First-principles data

According to DFT (r2SCAN), K2PtPuO6 (Fm-3m) has a calculated fundamental gap including spin–orbit effects of 0.59 eV.
According to hybrid DFT (HSE06), Ni₅SnO₄(BO₃)₂ (#62) has a calculated fundamental gap including spin–orbit effects of 4.33 eV.
According to DFT (r2SCAN), LaMgPtAl (#12) has a calculated fundamental gap including spin–orbit effects of 0.00 eV.
According to r²SCAN+rVV10, Ba₂ZnBi₃ (#25) has a calculated fundamental gap including spin–orbit effects of 0.00 eV.
At the hybrid DFT (HSE06) level, La₃SbP₂ (#71) shows a calculated fundamental gap including spin–orbit effects of 0.00 eV.
At the DFT (r2SCAN) level, La₂Pt₄GaSi₃ (#115) shows a calculated fundamental gap including spin–orbit effects of 0.00 eV.
At the hybrid DFT (HSE06) level, Ti₄Fe₈GeSi₃ (#166) shows a calculated fundamental gap including spin–orbit effects of 1.88 eV.
According to hybrid DFT (HSE06), Bi3TeO7 (C2221) has a calculated fundamental gap including spin–orbit effects of 0.00 eV.